Simulation summary

Task: estimate the LDA result for trigonal TlV6S8 (#147).
Answer: magnetic moment 0.00 μB/atom

Task: estimate the r²SCAN+rVV10 result for CsSiHSe (C2/m).
Answer: magnetic moment 0.00 μB/atom

Task: estimate the r²SCAN result for monoclinic VNiPt6 (#6) (remark: the magnetic order is undecided).
Answer: magnetic moment 0.16 μB/atom

Q: What does r²SCAN give for CsCl-type RhIn (Pm-3m)?
A: The magnetic moment is 0.00 μB/atom.

Q: What does PBE give for monoclinic Ba3Ta5N10 (#8)?
A: The magnetic moment is 0.00 μB/atom.

Q: What does PBE give for α-tungsten disilicide?
A: The magnetic moment is 0.00 μB/atom.

Task: estimate the r²SCAN result for RhAuZn2 (Fm-3m).
Answer: magnetic moment 0.00 μB/atom

Q: What does r²SCAN give for CuGaCl4 (C2221)?
A: The magnetic moment is 0.00 μB/atom.

Q: What does r²SCAN+rVV10 give for anti-ThCr2Si2-type La2BiO2?
A: The magnetic moment is 0.00 μB/atom.

Q: What does PBE give for rhombohedral KZrS2 (#166)?
A: The magnetic moment is 0.00 μB/atom.

Task: estimate the r²SCAN result for tetragonal HfCu4Al8 (#139).
Answer: magnetic moment 0.00 μB/atom

Task: estimate the r²SCAN result for hexagonal EuNiP (#187).
Answer: magnetic moment 2.20 μB/atom

Q: What does r²SCAN+rVV10 give for monoclinic Ba3Te4I2 (#15)?
A: The magnetic moment is 0.00 μB/atom.

Task: estimate the HSE06+D3 result for monoclinic InAlI4 (#12).
Answer: magnetic moment 0.00 μB/atom

Q: What does r²SCAN give for BaPt3 (I41/amd)?
A: The magnetic moment is 0.00 μB/atom.

Q: What does r²SCAN give for cubic perovskite potassium magnesium fluoride?
A: The magnetic moment is 0.00 μB/atom.

Task: estimate the r²SCAN+rVV10 result for monoclinic RuAsTe (#14).
Answer: magnetic moment 0.00 μB/atom

Q: What does r²SCAN give for monoclinic InAlS3 (#12)?
A: The magnetic moment is 0.00 μB/atom.

Q: What does r²SCAN give for orthorhombic LiRu2Ge2 (#38)?
A: The magnetic moment is 0.00 μB/atom.

Task: estimate the HSE06+D3 result for InTcO4(TeO3) (P-3).
Answer: magnetic moment 0.00 μB/atom

Q: What does r²SCAN give for tetragonal RaBaCu4O4 (#119)?
A: The magnetic moment is 0.00 μB/atom.

Task: estimate the r²SCAN result for hexagonal BaCuBi (#194).
Answer: magnetic moment 0.00 μB/atom

Task: estimate the r²SCAN result for trigonal RbSc(HPO3)2 (#164).
Answer: magnetic moment 0.00 μB/atom

Q: What does r²SCAN give for tetragonal Re2Si (#139)?
A: The magnetic moment is 0.00 μB/atom.